{"compound": "PdAu₅Cu₈", "space_group": "Cmmm, no. 65", "method": "LDA", "remark": "doubtful: it includes the strain energy of another functional's geometry", "E_mix (ref. Au₃Cu₄ and Pd₃Cu₄, both I4/mmm) [meV atom⁻¹]": -1.335}